Q: What does r²SCAN give for Y₄Ag₃Ga [R3̄m]?
A: The D(E) averaged from about 0.4 eV below to about 0.4 eV above EF is 0.711 states/eV per atom.

Q: What does r2SCAN+SOC give for Ga substituting for Al in ZrIn2Al [I4/mmm] (1 in 9)?
A: The D(E) averaged from about 0.4 eV below to about 0.4 eV above EF is 0.320 states/eV per atom.